Calculated properties

Crystal  System  Theory  Remark  Result
Si–Ge bond oxidation in Si(GeH3)2F-GeH3 (SiGe model cluster) by aqueous HO2⁻  3 further explicit waters, etchant at 1 mol/L, multistep oxidation  ωB97M-V/C-PCM//B3LYP-D4  this method missed its lab check  Gibbs free energy of association of the separated reactants into the reactant complex at 25 °C 15.4 kJ/mol; Gibbs energy of the addition intermediate at 25 °C measured from the isolated reactants -41.2 kJ/mol; ΔG‡ of TS2 measured from the separated reactants at 25 °C (Ge–O formation with Si–Ge and O–O scission and H transfer) -10.9 kJ/mol; Gibbs free energy change from the separated reactants to the product complex at 25 °C -458.3 kJ/mol
amorphous In2O3  O atom (neighbours In at 2.07 Å (which has 5 O), In at 2.11 Å (5 O), In at 2.14 Å (6 O)), defect-free, quenched sample 3, 1 eV broadening, energy scale calibrated to ZnO's measured peak  LAK with a full core hole on r²SCAN geometries  such values missed their lab check; a learned potential made the glass  O K-edge absorption onset at a cross section of 0.25 Mb 531.29 eV; E_centroid (O K-edge XAS, 528–548 eV) 538.38 eV; position of the 1st of 3 absorption peaks at the O K edge 533.2 eV; O K-edge absorption peak energy (2nd of 3 peaks) 535.6 eV; oxygen K-edge NEXAFS peak position (3rd peak out of 3) 540.1 eV